Simulation summary

[scalar-relativistic r2SCAN] an isolated pair of neutral Al and Rh atoms, lowest electronic state found: splitting between the two lowest-energy electron configurations found (R = 0.6 Å) = 0.94 eV, splitting between the two lowest-energy electron configurations found (R = 0.8 Å) = 0.59 eV, splitting between the two lowest-energy electron configurations found (R = 0.9 Å) = 0.45 eV, splitting between the two lowest-energy electron configurations found (R = 1 Å) = 0.11 eV, splitting between the two lowest-energy electron configurations found (R = 1.1 Å) = 0.80 eV, splitting between the two lowest-energy electron configurations found (R = 1.6 Å) = 0.92 eV
[PBE0-D3(BJ)//ωB97X-D3(BJ)] gaseous Mo(MeCp)⁻, septet, anion of: (methylcyclopentadienyl)molybdenum: electronic energy of the triplet relative to the septet = 0.66 eV
[r2SCAN] Si, interstitial N next to a substitutional C impurity, charge -1, Cs symmetry, local vibrational mode: the 5th highest of 5: fraction of the mode's kinetic energy localized on the defect's C atom = 0.77, greater of the fractional contributions to the mode kinetic energy from the 2 Si neighbours 2.02 Å away from the C of the defect = 0.07, fraction of the mode's kinetic energy on a Si atom 2.02 Å from the defect's C atom (smaller fraction of 2 such atoms) = 0.07, squared amplitude of the normalized mass-weighted eigenvector on a Si atom 1.94 Å from the defect C = 0.03, squared amplitude of the normalized mass-weighted eigenvector on a Si atom 1.63 Å from the defect N = 0.02, angle between ⟨110⟩ and the displacement of the defect C atom = 0 deg
[HSE06] rhombohedral LaAlO3, O vacancy next to the Al vacancy, lowest formation energy configuration for each q (remark: rough, as the host's stress is far from linear; the supercell may bias an open shell's anisotropy; not checked against measurements): defect level E(-1/-2) − Ev, hydrostatic strain with ΔV/V₀ = -1.5% = 4.299 eV, defect level E(-1/-2) − Ev, hydrostatic strain with ΔV/V₀ = +1.5% = 4.262 eV, (-1/-2) charge transition level above the VBM at +2% biaxial strain in the (001) plane = 4.166 eV, ε(-1/-2) − E_VBM for the lowest-energy orientation under [100] uniaxial stress at -1% strain = 4.205 eV, ε(-1/-2) − E_VBM for the lowest-energy orientation under [100] uniaxial stress at +1% strain = 4.225 eV
[HSE06] stack of pseudomorphic Ge on Si(001), at interface 2 (remark: this method missed its lab check): valence band offset (VBM of Ge less that of Si) = 0.96 eV
[transition-state theory on r2SCAN+rVV10] amorphous SiO2 with 4.1 OH per nm², reaction O-[C6H12BO2]* + MoCl5 → O-MoCl4* + [C6H12BO2]Cl at a full inhibitor layer of pinacolborane (bound by HBpin + H* → BC6H12O2* + H2; 2.8 per nm²), less one molecule per cell,, 1.45 nm² cell, gas at 10 Pa (remark: not checked against measurements; one patch of a glass that a learned potential made; the slab has a lower form; with estimated vibrations): log10(A / s⁻¹) for the reaction from the adsorbed state at 400 °C = 12.1, base-10 logarithm of the unimolecular rate constant from the adsorbed state in s⁻¹ at 400 °C = -1.4
[B2GP-PLYP-D3(BJ)//ωB97X-D3(BJ)] gas-phase dissociative ionization e⁻ + SiMe2(NEtMe) → SiMe2 + NEtMe⁺ (rearranged) + 2 e⁻ (remark: not checked against measurements): reaction threshold energy from thermochemistry at 0 K = 8.11 eV
[r2SCAN] a-InGaZnO4 at a low density of 4.75 g/cm³, O vacancy (charge +1) (remark: not checked against measurements; a learned potential made the glass; such forms are almost never the stable ones; some sites may ionize in a larger cell): rms width of the whole ESR spectrum from In, Ga and H hyperfine splittings (mean of 31 sites) = 265.7 mT, rms width of the whole ESR spectrum from In, Ga and H hyperfine splittings (smallest of 31 sites) = 53.8 mT, maximum standard deviation of the full EPR spectrum due to In, Ga and H hyperfine coupling among 31 sites = 683.4 mT, SD (1σ) of the rms width of the whole EPR hyperfine pattern (In, Ga and H nuclei, 31 sites) = 158.7 mT
[r2SCAN+rVV10] clean Ge(001)-2×1, band of the Si-H stretch of SiH3 bonded to Si (the lower in wavenumber of 2 such; one mode per cell) at the reacting site after the step Si2H6(g) → Si2H5* + H* (at neighbouring atoms of two dimers in one row (bare Ge and bare Ge)), 2.6 nm² cell (remark: the product may have lower forms): mean length of the bonds involved in the stretch = 1.494 Å, Cartesian spring constant between the bonded atoms along the internuclear axis = 15.4 eV/Å²
[r2SCAN on r2SCAN+rVV10 geometries] clean m-HfO2(001), surface Hf atom (bonded to 5 O, and to S of the adsorbate; 0.8 Å below the adsorbate-free surface's top heavy atom) beside reacted EtSH (split into C2H5S (on Hf) and H (on O)), θ = 0.95 nm⁻² (remark: the surface is metastable, as it has a lower form; other products may be lower): ground-state partial charge on Hf from Bader analysis = 2.57 e, QTAIM charge of Hf in the presence of the core hole, including the hole's charge = 2.65 e
[ωB97X-D3(BJ)] the reactant complex of the gas-phase ligand exchange RhCp(CO)2 + AlCl3 → RhCl(CO)2 + AlCpCl2, singlet: entropy with respect to the infinitely separated reactants (298 K, 1 bar) = -189.6 J/(mol K), r_Rh–Al (extra reactant–reactant bond) = 2.52 Å, MBO(Rh–Al) for the additional bond between reactants 1 and 2 = 0.40, Hirshfeld fragment charge (first reactant) = 0.48 e
[r2SCAN-D4/SMD//B3LYP-D4] reaction of the SiGe model cluster Si(GeH3)(OH)2-GeH3 with OH⁻ and N(CH3)4⁺ in water that breaks the Si–Ge bond, 3 additional explicit water molecules, 1 M preassociated etchant, associative pathway (remark: this method missed its lab check; ωB97M-V's barriers for Ge and SiGe are far above those from measured etch rates): ΔG‡(25 °C, largest rise from reactants or any earlier minimum) = 52.5 kJ/mol, log10 of the Eyring rate constant per bond (s⁻¹) at 25 °C and 1 M preassociated etchant = 3.6
[ωB97M-V/SMD//B3LYP-D4 with no outer waters and a literature proton hydration energy] ionization of aqueous H3PO2 to H2PO2⁻ and H⁺, ligand, in any protonation state: hypophosphite (remark: this method missed its lab check; the method's mean absolute error on like measurements is 3.0 log units): pKa value at 25 °C = 1.6, ΔG°_rxn(25 °C) = 9.3 kJ/mol
[r2SCAN] amorphous In-Ga-Zn-O (In:Ga:Zn = 1:3:6), Zn atom (bonded to 4 O; 3.28 Å from the defect) at an O vacancy holding one H (charge +1; as H on metal; the missing O was bonded to 1 Ga and 3 Zn; nearest metals Zn at 1.8 Å, Zn at 1.9 Å, Zn at 2.3 Å, Ga at 2.8 Å and Zn at 3.3 Å) (remark: not checked against measurements; a learned potential made the glass; without the cell's charged background, about 0.2 eV higher per unit of positive charge; with the core hole its sign may differ): initial-state contribution to the Zn 1s binding energy shift from the average over Zn atoms in the defect-free film = -0.01 eV, Zn 1s binding energy shift without final-state effects, relative to the same atom in the absence of the defect = 0.08 eV
[B2GP-PLYP-D3(BJ)//ωB97X-D3(BJ)] gas-phase ion-pair formation e⁻ + InHEt2 → InEt2⁺ + H⁻ + e⁻ (remark: not checked against measurements): reaction threshold energy from thermochemistry at 0 K = 7.99 eV
[r2SCAN+rVV10] MFM capacitor of tetragonal (P4mm) PbTiO3 (001) with its Co-terminated CoAl(001) top and bottom electrodes shorted, 17 cation planes thick, ending in PbO, CsCl-type CoAl strained to fit the film, abrupt single-domain model, at the interface that the polarization points toward (remark: not checked against measurements): d(outermost film cations–first electrode plane) = 2.20 Å, buckling of the interfacial electrode plane = 0.33 Å, Bader charge per unit area of the electrode half nearer the interface = -0.21 e/nm², average Bader charge of the film's outermost O atoms = -1.19 e, maximum O–cation rumpling at the film's termination (positive for O outward) = -0.08 Å
[PBE0-D3(BJ)//ωB97X-D3(BJ)] cleavage of the InI–Cl bond in gas-phase InClI (remark: not checked against measurements): bond dissociation energy (BDE) at 0 K = 2.09 eV
[r2SCAN+rVV10] a-Al2O3 (7.2 OH/nm²), full inhibitor layer of 1-octanethiol (bound by OctSH + OH* → C8H17S* + H2O), supercell area 1.11 nm², surface density 4.5 molecules per nm² (remark: one patch of a glass that a learned potential made; the full layer is unfavourable at 200 °C and 100 Pa; the slab has a lower form): largest opening diameter after removal of the most weakly bound molecule = 0.0 Å, van der Waals footprint of the molecules as a fraction of the surface area = 1, diameter of the largest pinhole in the layer = 0.0 Å, average height of each molecule's highest atom above the surface = 9.2 Å
[r2SCAN+rVV10] clean Cu(111), etch step NF3(g) → F (on 3 Cu) + NF2 (on 1 Cu) (NF3 breaking its N-F bond), 0.88 nm² slab cell (remark: a structure isn't fully relaxed): F-N separation at the saddle point (bond broken in the reaction) = 1.61 Å, lower bound on the magnitude of the transition-state imaginary frequency = 454 1/cm
[RPBE ΔSCF on r2SCAN+rVV10 geometries] clean Ru(0001), surface Ru atom (bonded to H and 9 Ru; level with the adsorbate-free surface's top heavy atom; one of 6 alike) beside reacted SiH3(NiPr2) (split into C6H14NSi (on Ru) and 3 × H (on Ru)), θ = 0.99 nm⁻² (remark: its lab check passed, but had no case like this; other products may be lower): EB(Ru 3d5/2) (EF = 0, calibrated to one experimental line) = 279.69 eV, Ru 3d5/2 core-level shift with respect to the substrate line = -0.31 eV
[HSE06] undercoordinated C site (three Si neighbors, one dangling bond) to which H has been added near the boundary between SiO2 and the polar planes of 4H-SiC (model 3), 0.9 Å inside 4H-SiC from interface 2, SiO2/4H-SiC on the (000-1) C face (remark: one site in one model; a lower structure may be missing; this method missed its lab check): binding energy (positive if bound) relative to interstitial H 5.0 Å into the 4H-SiC (Fermi level at the VBM of 4H-SiC) = 2.67 eV, binding energy (positive if bound) relative to interstitial H 5.0 Å into the 4H-SiC (Fermi level at mid-gap of 4H-SiC) = 4.24 eV, binding energy (positive if bound) relative to interstitial H 5.0 Å into the 4H-SiC (Fermi level at the CBM of 4H-SiC) = 1.95 eV
[rev-vdW-DF2] CHCCH adsorbate on Mo(111): net atoms-in-molecules (AIM) charge of the adsorbate = -1.68 e, work function change upon adsorption at one adsorbate per 1.2 nm² = -0.12 eV, highest unscaled harmonic adsorbate frequency ω_max = 2945 1/cm
[PBEsol + Boltzmann transport] Ni2Ga3 (P-3m1) (remark: the same calculation in r2SCAN missed its lab check): a-axis phonon-limited resistivity at 373 K = 8.16 μΩ cm, phonon-limited electrical resistivity along c at 373 K = 11.9 μΩ cm, directionally averaged electron-phonon resistivity at 373 K = 9.11 μΩ cm
[HSE06 on r2SCAN+rVV10 geometries] polar Pca2₁ phase of Hf0.5Zr0.5O2 with 6.25 cat.% Y and compensating vacancies on 1.56% of O sites, (111) epitaxial film, biaxial strain of +2%, alloy modelled by one Hf15Zr15Y2O63 SQS, spatially uniform switching where the spacer layers turn polar and the polar layers turn into spacers: calculated energy band gap (at the transition state) = 5.17 eV